Computed values

Q: What does DFT-HSE06 give for TlAgHfTe3 (P21/m)?
A: The theoretical E_gap is 0.97 eV.

Task: estimate the an optimally tuned hybrid (PBE-based, with a spin-orbit correction) result for PbSb2O6-type SrSb2O6 (P-31m).
Answer: theoretical E_g^dir − E_g (optimally tuned hybrid) 0.22 eV

Task: estimate the DFT-r2SCAN result for SrBi7 (Pm-3m).
Answer: optical transmission window width above the lowest-energy plasmon 0.00 eV, width of the photon-energy range with indefinite permittivity 0.00 eV, C* 3, L* 98, redness (a*) -1 and CIELAB b* 3

Task: estimate the PET-OMat, anharmonic (SCPH), on a structure that the potential relaxed and DFT didn't result for Y4O4TeSe (P4/mmm) (temperature: 300).
Answer: lowest static phonon frequency in the supercell at 300 K (SCPH, machine-learned potential) -19 cm-1, static ω of the softest cell-doubling phonon (T = 300 K, SCPH, ML potential) -19 cm-1 and anharmonicity measure σ^A at 300 K (SCPH, MLIP) 0.29